1. monoclinic Ag7InSn2 [C2/m, #12]: WC (remark: doubtful: it includes the strain energy of another functional's geometry) mixing energy relative to Ag7Sn3 and Ag7In3 in the C2/m structure 2.831 meV atom⁻¹